AM05 gives FeCoNi3 (Cm) a calculated bandgap energy of 0.0 eV.
HSE gives ScAgCuMg (F-43m) a calculated bandgap energy of 0.0 eV.
HSE06+D3(BJ) gives Hf2TiS6 (P-3m1, trigonal) a calculated bandgap energy of 1.0 eV.
HSE predicts that Ga3AlAsSb3 (P3m1) has a calculated bandgap energy of 0.0 eV.
HSE predicts that MgGd3O (R-3m, rhombohedral) has a calculated bandgap energy of 0.0 eV.
GGA-PBEsol gives Rb4Au4Se3S (Imm2) a calculated bandgap energy of 1.7 eV.
r²SCAN gives La3YS6 (P3m1, trigonal) ((11-20) in-plane biaxial strain of -1.5%, no out-of-plane cell relaxation) a calculated bandgap energy of 2.5 eV.
HSE gives Zn2HfO4 (Cmmm, orthorhombic) a calculated bandgap energy of 4.0 eV.
TM gives Ni2Ag3 (R-3m) a calculated bandgap energy of 0.0 eV.
HSE predicts that Cd2MnI5Cl (Cm) (-1.5% uniaxial strain along [100]) has a calculated bandgap energy of 3.0 eV.
DFT-LDA predicts that Sn3Pb2S2Se3 (Imm2, orthorhombic) has a calculated bandgap energy of 0.0 eV.
HSE gives Mg2CdZnSe4 (P-4m2, tetragonal) (biaxial ε_∥ = -1%, (110) plane) a calculated bandgap energy of 2.7 eV.
DD-r2SCANH+SOC gives LuAgO2 (P6_3/mmc, hexagonal) a calculated bandgap energy of 4.2 eV.
HSE gives HfW3B4 (Pmm2, orthorhombic) a calculated bandgap energy of 0.0 eV.
HSE predicts that LiSr2CuSb2 (P-6m2, hexagonal) has a calculated bandgap energy of 0.9 eV.
mBEEF gives MgAg2GeS4 (P-42m, tetragonal) a calculated bandgap energy of 1.1 eV.
HSE predicts that VPt (P4/mmm) (+2% uniaxial strain along [001]) has a calculated bandgap energy of 0.0 eV.
HSE gives Ca4S3Se (P4/mmm) (at 0.5 GPa) a calculated bandgap energy of 3.2 eV.
HISS predicts that LuCo2 (I41/amd) has a calculated bandgap energy of 0.0 eV. In the lab, LuCo2 (Fd-3m) shows a band gap of 0 eV (a metal, no gap).
HISS predicts that Rh2ZnAl (Fm-3m, cubic) has a calculated bandgap energy of 0.0 eV.
GGA-PBEsol gives Y2Ag2Se3S (Cm, monoclinic) (at 4 gigapascals) a calculated bandgap energy of 1.3 eV.
GGA-PBEsol gives W3VCN (Imm2, orthorhombic) (biaxial ε_∥ = -3%, (010) plane) a calculated bandgap energy of 0.0 eV.
PBEsol0 predicts that RbNiSbF6 (P3, trigonal) has a calculated bandgap energy of 6.0 eV.
HSE03 predicts that SbInSe3 (P21/m) has a calculated bandgap energy of 0.7 eV. In the lab, SbInSe3 (α, orthorhombic) shows a band gap of 1.1 eV.
r²SCAN predicts that GeSi3 (I-42d) (+1.5% uniaxial strain along [100]) has a calculated bandgap energy of 0.7 eV.
HSEsol gives In2Te (C2/m) a calculated bandgap energy of 0.0 eV.
GGA-PBEsol gives In3BiTa4O16 (P1, triclinic) a calculated bandgap energy of 2.9 eV.
rSCAN gives zinc-blende AlAs (biaxial ε_∥ = +1.5%, (110) plane) a calculated bandgap energy of 1.7 eV. Experiment gives unstrained AlAs (F-43m) a band gap of 2.16 eV (298 K).
r2SCAN+SOC predicts that damiaoite (PtIn2) (under +1.5% shear between [110] and [001]) has a calculated bandgap energy of 0.0 eV.
GGA-PBEsol gives fluorite-type NiSi2 (biaxial ε_∥ = -1%, (001) plane) a calculated bandgap energy of 0.0 eV.
HSE03 gives MgYAuCu (F-43m) a calculated bandgap energy of 0.0 eV.
r2SCAN0 gives Y2OS2 (Ibam, orthorhombic) a calculated bandgap energy of 2.7 eV.